formula & space group & system & theory & remark & magnetic moment [μ_B/atom] & observed \\
\hline
tetragonal Au$_{4}$V & I4/m & (110) plane strained biaxially by +1.2% & PBE & - & 0.4 & unstrained Au4V (I4/m): saturation moment per atom 0.2 μB (approximate, one of several experimental values) \\
TaRe3S6Te2 & P-6m2 & - & PBE+D3(BJ) & - & 0.1 & - \\
cubic CrN & - & - & WC & not the ground state & 0.9 & - \\
trigonal Mn$_{3}$Sr$_{2}$BaO$_{9}$ & P-3m1 & - & LAK & not the ground state & 0.6 & - \\